Simulation summary

- monoclinic SnGe₂Si₆C (space group Cm): DFT (PBEsol) (remark: doubtful: the gap is so narrow that the bands may be inverted) me* 0.27 m0
- trigonal Zn₂BeSeTe₂ (space group P3m1): GLLB-SC me* 0.14 m0
- SnHgS2 (space group P-3m1): AM05 (remark: doubtful: the gap is so narrow that the bands may be inverted) me* 0.38 m0
- orthorhombic zinc metaborate (space group Cccm): DFT (PBEsol) me* 0.53 m0
- rhombohedral Cd₇Se₃Te₄ (space group R3m): HSE06 hybrid DFT me* 0.11 m0
- orthorhombic Zn₄BeSe₄Te (space group Imm2): r2SCAN meta-GGA me* 0.15 m0
- trigonal Mg₂SeCl₂ (space group P3̄m1): r2SCAN+D3(BJ) me* 0.45 m0
- ScInSe2O6F2 (space group Pm): OFR2 (remark: doubtful) me* 0.97 m0
- trigonal WMoNaCs₃O₈ (space group P3m1): MGGAC (remark: doubtful) me* 7.01 m0
- tetragonal SrBa₂SiO₅ (space group I4/mcm): SG4 me* 1.15 m0
- monoclinic BiK₂YSeS₃ (space group Pm): r2SCAN+rVV10 me* 0.41 m0
- monoclinic Zn₃HgTeS₃ (space group Cm): r2SCAN meta-GGA me* 0.13 m0